TiIrPt2 (P4/mmm)
functional: r2SCAN
Bader partial charge averaged over Ti sites: 1.68 e
Bader partial charge averaged over Ir sites: -0.50 e
Bader partial charge averaged over Pt sites: -0.59 e

Mg$_2$CuO$_3$ (Immm, #71)
functional: r2SCAN+U
Bader partial charge averaged over Cu sites: 1.17 e
Bader partial charge averaged over Mg sites: 1.75 e
Bader partial charge averaged over O sites: -1.55 e

IrRu$_2$La$_5$ (I4/mcm, #140)
functional: r2SCAN
Bader partial charge averaged over La sites: 1.05 e
Bader partial charge averaged over Ru sites: -1.54 e
Bader partial charge averaged over Ir sites: -2.16 e

GeF3 (Fm-3m)
functional: r2SCAN
Bader partial charge averaged over Ge sites: 2.25 e
Bader partial charge averaged over F sites: -0.75 e

Au$_4$Rb$_7$Br (Cm, #8)
functional: r2SCAN
Bader partial charge averaged over Rb sites: 0.73 e
Bader partial charge averaged over Au sites: -1.05 e
Bader partial charge averaged over Br sites: -0.88 e

AlAuNb$_2$ (I4/mmm, #139)
functional: r2SCAN
Bader partial charge averaged over Nb sites: 0.62 e
Bader partial charge averaged over Au sites: -2.07 e
Bader partial charge averaged over Al sites: 0.83 e

Ni$_{21}$Yb$_2$B$_6$ (Fm$\bar{3}$m, #225)
functional: r2SCAN
Bader partial charge averaged over Yb sites: 1.38 e
Bader partial charge averaged over Ni sites: -0.04 e
Bader partial charge averaged over B sites: -0.31 e

GaTi5S8 (Cm)
functional: r2SCAN
Bader partial charge averaged over Ga sites: 0.69 e
Bader partial charge averaged over Ti sites: 1.70 e
Bader partial charge averaged over S sites: -1.15 e

Rb2Au3Sn2 (P21/c)
functional: r2SCAN
Bader partial charge averaged over Rb sites: 0.79 e
Bader partial charge averaged over Au sites: -0.81 e
Bader partial charge averaged over Sn sites: 0.43 e

Hg$_2$PdCs$_2$H$_4$ (I4/mmm, #139)
functional: r2SCAN
Bader partial charge averaged over Cs sites: 0.81 e
Bader partial charge averaged over Pd sites: -0.01 e
Bader partial charge averaged over Hg sites: -0.11 e
Bader partial charge averaged over H sites: -0.35 e

AuTl$_2$RbO$_2$ (Pnnm, #58)
functional: r2SCAN+rVV10
Bader partial charge averaged over Rb sites: 0.82 e
Bader partial charge averaged over Tl sites: 0.57 e
Bader partial charge averaged over Au sites: 0.25 e
Bader partial charge averaged over O sites: -1.11 e

CaGa4O7 (C2/c)
functional: r2SCAN
Bader partial charge averaged over Ca sites: 1.64 e
Bader partial charge averaged over Ga sites: 1.95 e
Bader partial charge averaged over O sites: -1.35 e